compound; symmetry; system; theory; D(E) averaged from about 0.4 eV below to about 0.4 eV above E_F [states/eV per atom]
Sr2CuSi; R3m; neutral Sr vacancy (site 2 of 2), 28-atom cell; OFR2; 0.661
Sc5Ru; P-1, #2; -; BEEF-vdW; 1.234
ScZrSi; P31m; Al substituting for Si (next to 6 Sc and 3 Zr), 1 in 18; LDA; 1.113
NiAs-type AlAs; P63/mmc; Se substituting for Al, 1 in 18; optB88-vdW; 0.241